Simulation summary

* clean Mo(110) surface, reaction MoO2Cl2 → MoOCl2* + O* at a full inhibitor layer of trichloro(propyl)silane (bound by Si(nPr)Cl3 → SiC3H7* + 3 Cl*; 2.0 per nm²), 1.54 nm² cell: rev-vdW-DF2//r2SCAN+rVV10 (remark: not checked against measurements; its electronic state is in doubt; the inhibitors move aside, over an unknown barrier) transition-state energy relative to the separated reactants -1.16 eV, E_TS(inhibited) − E_TS(uninhibited), each at its best site 3.48 eV
* methyl-functionalized amorphous SiO2 (model of SiOCH) with 2.8 Si-CH3/nm² and 1.4 OH/nm², reaction C-H* + RuO4 → C-(RuO4·H)* at a full inhibitor layer of butyl(dimethylamino)dimethylsilane (bound by SiMe2(nBu)(NMe2) + H* → SiC6H15* + C2H7N; 0.7 per nm²), 1.45 nm² cell: rev-vdW-DF2//r2SCAN+rVV10 (remark: not checked against measurements; one patch of a glass that a learned potential made; the slab may have a lower form) transition-state energy relative to the separated reactants 0.91 eV, E_TS − E_IS, with the adsorbed state as initial state (IS) 1.26 eV, E_TS(inhibited) − E_TS(uninhibited), each at its best site 0.08 eV, adsorbed-product state energy with respect to the isolated reactants -0.52 eV